DFT results

PBE0-D3(BJ)/SMD//B3LYP-D4 gives NH3-promoted aqueous Ge-Ge hydrolysis in germanium modeled as the GeH2(GeH3)-GeH3 cluster (with 3 extra water molecules treated explicitly, 1 mol L⁻¹ etchant, direct pathway involving no adduct) (remark: this method missed its lab check; no saddle was found, so a constrained structure stands in for it) a Gibbs free energy of TS1 (Ge–O formation, Ge–Ge cleavage and H transfer) relative to the separated reactants at 25 °C of 130.2 kJ/mol.
transition-state theory on RPBE//r²SCAN+rVV10 gives the etch step *OH + *OH → *O + H2O(g) (H2O forming from OH and a neighbouring OH; once the site has reacted with 2 HF) on bare (001) face of tetragonal-phase SrTiO3, terminated by a SrO plane (surface unit cell of 1.21 nm²) (remark: not checked against measurements; the initial surface may have a lower form; the products lie above the transition state) a base-10 logarithm of the rate constant over the barrier, in s⁻¹, at 25 °C of 0.8, a base-10 logarithm of the rate constant over the barrier, in s⁻¹, at 250 °C of 6.6 and a base-10 logarithm of the rate constant over the barrier, in s⁻¹, at 600 °C of 9.8.